DFT results

We ran r2SCAN on cubic Ag₃AuSe₂ (I4₁32) and found that its Frohlich coupling (hole) is 0.94 and its Frohlich coupling (electron) is 0.41.
We ran r2SCAN on cubic BaSnO3 (Pm-3m) and found that its Frohlich coupling (hole) is 3.5 and its Frohlich coupling (electron) is 1.2.
We ran r2SCAN on triclinic FeP₄Si₄ (P1) and found that its Frohlich coupling (hole) is 0.32 and its Frohlich coupling (electron) is 0.17.
When cubic ordered Ga₀.₈₇₅Al₀.₁₂₅P (F4̄3m) is calculated with r2SCAN, the Frohlich coupling (hole) is 0.23 and the Frohlich coupling (electron) is 0.21.
We ran r2SCAN on In2S3 (R-3c) and found that its Frohlich coupling (hole) is 1.4 and its Frohlich coupling (electron) is 0.47.
When spinel Ga₂O₄Zn (Fd3̄m) is calculated with r2SCAN, the Frohlich coupling (hole) is 3.3 and the Frohlich coupling (electron) is 1.1.
When alpha-Ga₂O₃ is calculated with r2SCAN, the Frohlich coupling (hole) is 3.4 and the Frohlich coupling (electron) is 1.2.
When zinc-blende BP is calculated with r2SCAN, the Frohlich coupling (hole) is 0.0080 and the Frohlich coupling (electron) is 0.0076.
When tetragonal GeTe₂ (I4̄2d) is calculated with r2SCAN, the Frohlich coupling (hole) is 0.59 and the Frohlich coupling (electron) is 0.60.
We ran r2SCAN on rhombohedral B₂BaO₆Zr (R3̄) and found that its Frohlich coupling (hole) is 7.4 and its Frohlich coupling (electron) is 5.0.
When rhombohedral AgAsS₂ (R3̄) is calculated with r2SCAN, the Frohlich coupling (hole) is 1.5 and the Frohlich coupling (electron) is 1.7.
We ran r2SCAN on rock-salt BaO and found that its Frohlich coupling (hole) is 4.7 and its Frohlich coupling (electron) is 2.9.